DFT results

Na3Sc3ZrSe8 (space group R-3m) by r2SCAN shifted to the HSE06 gap → calculated E_onset − E_g 0.17 eV, direct optical absorption onset E_onset at 10 μm⁻¹ 2.68 eV, direct-transition absorption coefficient α(589 nm) 1.6 per μm, ideal PCE at 0.5 μm absorber thickness (direct transitions only) 20.8 %
La4Au (space group I4/mmm) by r²SCAN → interband ε_2 at 0.5 eV 43, interband ε_2 at 0.75 eV 37, interband ε_2 at 1 eV 37, interband ε_2 at 1.25 eV 41, interband ε_2 at 1.5 eV 33, interband ε_2 at 2 eV 22